Simulation summary

Crystal, Symmetry, System, Theory, Remark, Result
Ag5Pb2O6, P-31m, +6.75% shear strain between [0001] and [11-20], DFT-r2SCAN, -, mean distance to the nearest neighbour 2.168 Å; shortest distance from O to its first shell of neighbours 2.115 Å; longest distance from O to its first shell of neighbours 2.323 Å
monoclinic Zn₅HgSTe₅, Cm, same cell size and shape as Cd₅HgSTe₅, DFT-PBEsol, -, mean distance to the nearest neighbour 2.689 Å; mean distance from the Zn site to its 4 nearest neighbours 2.749 Å
rhombohedral TaNbW₅Mo, R3m, "biaxially strained by +1.6% in the (0001) plane, cell otherwise fixed", DFT-r2SCAN, -, mean distance to the nearest neighbour 2.738 Å; shortest distance from Nb to its first shell of neighbours 2.764 Å; longest distance from Nb to its first shell of neighbours 2.829 Å
PbSeO₃ (lead selenite), -, "sheet, biaxially strained in plane by +3%", DFT-PBEsol, -, mean distance to the nearest neighbour 1.833 Å; height between the outermost atoms 2.395 Å; shortest distance from Pb to its first shell of neighbours 2.318 Å; longest distance from Pb to its first shell of neighbours 2.659 Å
hexagonal AlCd₂InO₅, P6₃/mmc, same cell size and shape as ScCd₂InO₅, DFT-r2SCAN, -, mean distance to the nearest neighbour 2.156 Å; mean distance from the Al site to its 6 nearest neighbours 2.192 Å
monoclinic Cd₃HgTe₄, Cm, "biaxially strained by -1.5% in the (010) plane, cell otherwise fixed", DFT-PBEsol, -, mean distance to the nearest neighbour 2.783 Å; shortest distance from Te to its first shell of neighbours 2.780 Å; longest distance from Te to its first shell of neighbours 2.794 Å
rhombohedral BaAu₄Sb₂, R3̄m, same cell size and shape as BaAu₄As₂, DFT-PBE, -, mean distance to the nearest neighbour 2.811 Å; mean distance from the Sb site to its 4 nearest neighbours 2.703 Å
tetragonal W₃MoO₁₂, P4mm, P = 4 GPa, DFT-PBEsol, doubtful, mean distance to the nearest neighbour 1.809 Å; shortest distance from Mo to its first shell of neighbours 1.703 Å
tetragonal Sr₂HfTaO₆, P4/mmm, "[001], [110] shear strain component = +4.5%", DFT-PBE, -, mean distance to the nearest neighbour 2.203 Å; shortest distance from O to its first shell of neighbours 2.025 Å; longest distance from O to its first shell of neighbours 2.087 Å
rhombohedral Cd₃Zn₂O₅, R3̄m, same cell size and shape as Mg₃Zn₂O₅, DFT-PBE, -, mean distance to the nearest neighbour 2.110 Å; mean distance from the Cd site to its 6 nearest neighbours 2.212 Å
Pt3Ge, Pm-3m, on the lattice of Pt3Sn, DFT-r2SCAN, -, mean distance to the nearest neighbour 2.849 Å; mean distance from the Ge site to its 12 nearest neighbours 2.849 Å
orthorhombic TlInH₂O₂, Amm2, same cell size and shape as KInH₂O₂, rev-vdW-DF2, -, mean distance to the nearest neighbour 1.450 Å; mean distance from the Tl site to its first shell of neighbours 2.512 Å
CsPdCl3, P63/mmc, on the lattice of CsCuCl3, DFT-PBE, -, mean distance to the nearest neighbour 2.761 Å; mean distance from the Pd site to its 6 nearest neighbours 2.533 Å
rhombohedral Ni₄AgCuSn₂, R3̄m, "uniaxial [11̄00] strain of +2.4%, laterally clamped", DFT-PBE, -, mean distance to the nearest neighbour 2.578 Å; shortest distance from Cu to its first shell of neighbours 2.532 Å; longest distance from Cu to its first shell of neighbours 2.681 Å
PbO (lead(II) oxide), -, "sheet, biaxially strained in plane by -2%", DFT-PBE, -, mean distance to the nearest neighbour 2.333 Å; height between the outermost atoms 2.457 Å; shortest distance from O to its first shell of neighbours 2.333 Å; longest distance from O to its first shell of neighbours 2.333 Å
Zn5S4Se, R3m, "+1% uniaxial strain along [1-100], other dimensions held", DFT-PBEsol, -, mean distance to the nearest neighbour 2.336 Å; shortest distance from Zn to its first shell of neighbours 2.321 Å; longest distance from Zn to its first shell of neighbours 2.443 Å
cubic CaF₂ (calcium fluoride), Fm3̄m, "uniaxial [110] strain of +1.5%, laterally clamped", DFT-r2SCAN, -, mean distance to the nearest neighbour 2.364 Å; shortest distance from Ca to its first shell of neighbours 2.364 Å; longest distance from Ca to its first shell of neighbours 2.381 Å
hexagonal Ce₂NiSi₃, P6̄m2, "uniaxial [112̄0] strain of +3%, laterally clamped", DFT-PBEsol, -, mean distance to the nearest neighbour 2.555 Å; shortest distance from Ce to its first shell of neighbours 2.967 Å; longest distance from Ce to its first shell of neighbours 3.142 Å
trigonal Cu₂GaScO₄, P3̄m1, "[112̄0], [0001] shear strain component = +5.4%", DFT-PBEsol, -, mean distance to the nearest neighbour 1.885 Å; shortest distance from O to its first shell of neighbours 1.822 Å; longest distance from O to its first shell of neighbours 2.039 Å
ReO3-type tungsten trioxide, -, "biaxially strained by +1.6% in the (111) plane, cell otherwise fixed", DFT-PBEsol, -, mean distance to the nearest neighbour 1.924 Å; shortest distance from W to its first shell of neighbours 1.924 Å; longest distance from W to its first shell of neighbours 1.924 Å
SbCl₃ (antimony trichloride), -, sheet, DFT-PBEsol, -, mean distance to the nearest neighbour 2.659 Å; height between the outermost atoms 3.058 Å; lattice constant a 6.765 Å; mean distance from the Sb site to its 6 nearest neighbours 2.659 Å
tetragonal Ga₂PSb, P4/mmm, same cell size and shape as In₂PSb, DFT-r2SCAN, -, mean distance to the nearest neighbour 2.907 Å; mean distance from the Ga site to its 6 nearest neighbours 2.914 Å
PbZnSeTe, R3m, on the lattice of CdZnSeTe, DFT-PBE, -, mean distance to the nearest neighbour 2.537 Å; mean distance from the Pb site to its 4 nearest neighbours 2.850 Å
rhombohedral CdZnO₂, R3m, "biaxially strained by +1% in the (112̄0) plane, cell otherwise fixed", DFT-PBE, -, mean distance to the nearest neighbour 2.061 Å; shortest distance from Cd to its first shell of neighbours 2.205 Å; longest distance from Cd to its first shell of neighbours 2.245 Å